Calculated properties

Q: What does PBEsol give for colquiriite-type CrCaLiF6 (spins ferromagnetic)?
A: The computed bandgap energy is 2.4 eV.